First-principles data

2H-aluminum nitride(10-10) slab, thickness t = 8.1 Å
functional: PBE
surface energy: 2.10 J/m2

Cu2NiSn(100) slab [No. 31], thickness t = 4.3 Å
functional: PBEsol
surface energy: 1.24 J/m2